Calculated properties

Within r²SCAN, As3Ge4P (I4mm, tetragonal) is found to have a density ρ of 5.750 g/cm3, a mean nearest-neighbour distance of 2.458 Å, an a-axis length of 5.177 Å, a c of 11.77 Å, an average distance between P and its 5 nearest neighbours of 2.578 Å and an average distance between As and its 5 nearest neighbours of 2.606 Å.
Within GGA-PBEsol, Zn7S2Se2Te3 (R3m) is found to have a density ρ of 5.305 g/cm3, a mean nearest-neighbour distance of 2.436 Å, an a-axis length of 4.066 Å, a c of 69.68 Å and an average of the 4 shortest interatomic distances from the Zn site of 2.493 Å.
F2KO2 (C2/m, monoclinic) was studied in GGA-PBEsol, where its density ρ equals 2.101 g/cm3, its mean nearest-neighbour distance equals 1.782 Å, its a-axis length equals 6.151 Å, its unit-cell parameter b equals 4.181 Å, its c equals 6.728 Å and its angle β between the conventional lattice vectors a and c equals 94.57 degrees.
chalcopyrite CuInS2 (I-42d) was studied in HSE06, where its density ρ equals 4.673 g/cm3, its mean nearest-neighbour distance equals 2.378 Å, its a-axis length equals 5.551 Å, its c equals 11.19 Å and its average distance between In and its 4 nearest neighbours equals 2.478 Å. In experiments on it, the density is 4.75 g/cm³ (chalcopyrite) and a = 5.51 Å (chalcopyrite).
F6LiMoRb2 (Fm-3m, cubic) was studied in HSE06, where its density ρ equals 4.342 g/cm3, its mean nearest-neighbour distance equals 2.249 Å, its a-axis length equals 8.403 Å and its average of the 12 shortest interatomic distances from the Rb site equals 2.971 Å.
Within r²SCAN, AlCu2Rh (P4/mmm, tetragonal) is found to have a density ρ of 8.518 g/cm3, a mean nearest-neighbour distance of 2.527 Å, an a-axis length of 3.574 Å, a c of 3.921 Å and an average of the 12 shortest interatomic distances from the Rh site of 2.611 Å.
Within r²SCAN, Hf4O (Pm-3m, cubic) is found to have a density ρ of 13.37 g/cm3, a mean nearest-neighbour distance of 2.432 Å, an a-axis length of 4.492 Å and an average of the 6 shortest interatomic distances from the O site of 2.246 Å.
Cs2HfF6 (P-3m1) was studied in r²SCAN, where its density ρ equals 5.330 g/cm3, its mean nearest-neighbour distance equals 2.241 Å, its a-axis length equals 6.365 Å, its c equals 4.958 Å and its average of the 6 shortest interatomic distances from the Hf site equals 1.996 Å. In the lab, it shows a = 6.39, c = 5 Å (hexagonal, powder, X-ray diffraction card).
Within r²SCAN, MoNi2Ru (C2/m, monoclinic) is found to have a density ρ of 10.50 g/cm3, a mean nearest-neighbour distance of 2.564 Å and an average distance between Mo and its 12 nearest neighbours of 2.601 Å.
Sc9HfZr2 (Immm) was studied in r²SCAN, where its density ρ equals 4.410 g/cm3, its mean nearest-neighbour distance equals 3.221 Å, its a-axis length equals 4.611 Å, its unit-cell parameter b equals 9.031 Å, its c equals 13.84 Å and its average distance between Zr and its 12 nearest neighbours equals 3.242 Å.
Within r²SCAN, GePtSi (P4/nmm, tetragonal) is found to have a density ρ of 9.594 g/cm3, a mean nearest-neighbour distance of 2.525 Å, an a-axis length of 4.128 Å, a c of 6.008 Å and an average of the 10 shortest interatomic distances from the Ge site of 2.827 Å.
As3GaIn3Sb (Amm2, orthorhombic) was studied in r²SCAN, where its density ρ equals 5.524 g/cm3, its mean nearest-neighbour distance equals 2.577 Å, its a-axis length equals 4.326 Å, its unit-cell parameter b equals 8.631 Å, its c equals 12.25 Å and its average of the 4 shortest interatomic distances from the Sb site equals 2.725 Å.
Within r²SCAN, Cs2Ag2ThS4 (C2/m) is found to have a density ρ of 5.483 g/cm3, a mean nearest-neighbour distance of 2.819 Å, an a-axis length of 15.40 Å, a unit-cell parameter b of 4.249 Å, a c of 8.238 Å and an angle β between the conventional lattice vectors a and c of 108.9 degrees.
Br3CsIn (Fm-3m, cubic) was studied in GGA-PBEsol, where its density ρ equals 4.405 g/cm3, its mean nearest-neighbour distance equals 2.993 Å, its a-axis length equals 11.37 Å and its avg. 1NN shell distance (Br site) equals 2.700 Å.
BeMg2S3 (Cc, monoclinic) was studied in r²SCAN, where its density ρ equals 2.172 g/cm3, its mean nearest-neighbour distance equals 2.233 Å, its a-axis length equals 6.578 Å, its unit-cell parameter b equals 11.56 Å, its c equals 6.509 Å and its angle β between the conventional lattice vectors a and c equals 108.1 degrees.
Within r²SCAN, Al3As8GaIn4 (I-4m2, tetragonal) is found to have a density ρ of 4.923 g/cm3, a mean nearest-neighbour distance of 2.514 Å, an a-axis length of 8.312 Å, a c of 11.81 Å and an average of the 4 shortest interatomic distances from the As site of 2.551 Å.
As2In6SSe3 (C2, monoclinic) was studied in GGA-PBEsol, where its density ρ equals 6.616 g/cm3, its mean nearest-neighbour distance equals 2.814 Å, its a-axis length equals 6.968 Å, its unit-cell parameter b equals 12.13 Å, its c equals 6.968 Å and its angle β between the conventional lattice vectors a and c equals 109.2 degrees.
Cs2SnCd2Te4 (C2/m) was studied in r²SCAN, where its density ρ equals 5.306 g/cm3, its mean nearest-neighbour distance equals 3.104 Å, its a-axis length equals 17.41 Å, its unit-cell parameter b equals 4.715 Å, its c equals 9.008 Å and its angle β between the conventional lattice vectors a and c equals 108.6 degrees.
AuIn3Sc4 (P4/mmm, tetragonal) was studied in r²SCAN, where its density ρ equals 6.984 g/cm3, its mean nearest-neighbour distance equals 3.047 Å, its a-axis length equals 4.554 Å, its c equals 8.269 Å and its average of the 8 shortest interatomic distances from the In site equals 3.095 Å.
Within r²SCAN, InNiPtSc (I-4m2, tetragonal) is found to have a density ρ of 10.46 g/cm3, a mean nearest-neighbour distance of 2.773 Å and an average distance between In and its 12 nearest neighbours of 2.916 Å.
CGe2Si2 (R3m, rhombohedral) was studied in r²SCAN, where its density ρ equals 4.200 g/cm3, its mean nearest-neighbour distance equals 2.137 Å, its a-axis length equals 3.595 Å, its c equals 45.23 Å and its average of the 4 shortest interatomic distances from the C site equals 2.099 Å.
Within GGA-PBEsol, FeGeSr (P4/nmm, tetragonal) (remark: not the ground state) is found to have a density ρ of 5.276 g/cm3, a mean nearest-neighbour distance of 2.616 Å, an a-axis length of 3.879 Å, a c of 9.039 Å and an average of the 4 shortest interatomic distances from the Fe site of 2.375 Å.
GdNiAs (P63/mmc) was studied in GGA-PBEsol, where its density ρ equals 8.960 g/cm3, its mean nearest-neighbour distance equals 2.556 Å, its a-axis length equals 4.029 Å, its c equals 7.670 Å and its average of the 12 shortest interatomic distances from the Gd site equals 3.015 Å.
Within r²SCAN, SbRh3 (Pm-3m) (+2.4% biaxial strain in the (001) plane) is found to have a density ρ of 11.53 g/cm3, a mean nearest-neighbour distance of 2.779 Å, a shortest bond length from Sb to its first coordination sphere of 2.779 Å, a longest Sb bond length in the first coordination shell of 2.843 Å and a (001) out-of-plane strain of -2.246 %.
AlHfIrSr (F-43m, cubic) was studied in r²SCAN, where its density ρ equals 10.53 g/cm3, its mean nearest-neighbour distance equals 2.919 Å, its a-axis length equals 6.740 Å and its average of the 8 shortest interatomic distances from the Sr site equals 2.919 Å.
Within r²SCAN, Br4Cl2LuRb3 (P-1, triclinic) is found to have a density ρ of 3.619 g/cm3, a mean nearest-neighbour distance of 2.854 Å, an a-axis length of 7.454 Å, a unit-cell parameter b of 7.933 Å, a c of 8.189 Å and a mean shortest distance from Cl to any other atom of 2.564 Å.
L12 Pt3Ti (Pm-3m, cubic) was studied in r²SCAN, where its density ρ equals 17.44 g/cm3, its mean nearest-neighbour distance equals 2.772 Å, its a-axis length equals 3.921 Å and its average of the 12 shortest interatomic distances from the Pt site equals 2.772 Å. In the lab, it shows a = 3.916 Å (L1_2).
HfInNb3Pd (P1, triclinic) was studied in GGA-PBEsol, where its density ρ equals 10.50 g/cm3, its mean nearest-neighbour distance equals 2.786 Å, its a-axis length equals 5.601 Å, its unit-cell parameter b equals 5.602 Å, its c equals 7.223 Å and its average distance between Nb and its 14 nearest neighbours equals 3.043 Å.
MnTe (P42/mnm, tetragonal) was studied in r²SCAN (remark: not the ground state), where its density ρ equals 4.470 g/cm3, its mean nearest-neighbour distance equals 2.745 Å, its a-axis length equals 7.691 Å, its c equals 4.585 Å and its average of the 4 shortest interatomic distances from the Mn site equals 2.764 Å. In experiments on MnTe (α, NiAs type, P63/mmc), the density is 6.14 g/cm³ (from older lattice constants, X-ray lattice constants).
Within HSE06, CdMgTe7Zn5 (Cm, monoclinic) is found to have a density ρ of 5.275 g/cm3, a mean nearest-neighbour distance of 2.681 Å, an a-axis length of 31.68 Å, a unit-cell parameter b of 4.411 Å, a c of 6.234 Å and an angle β between the conventional lattice vectors a and c of 101.3 degrees.
Within GGA-PBEsol, CoCu6Pt5 (P-62m, hexagonal) is found to have a density ρ of 14.99 g/cm3, a mean nearest-neighbour distance of 2.597 Å, an a-axis length of 4.619 Å, a c of 8.488 Å, an average distance between Co and its 12 nearest neighbours of 2.621 Å and an average distance between Pt and its 12 nearest neighbours of 2.649 Å.
Within GGA-PBEsol, Ge2MgNdPt (I-4m2, tetragonal) is found to have a density ρ of 8.897 g/cm3, a mean nearest-neighbour distance of 2.646 Å, an a-axis length of 4.137 Å, a c of 11.10 Å and an average of the 16 shortest interatomic distances from the Nd site of 3.315 Å.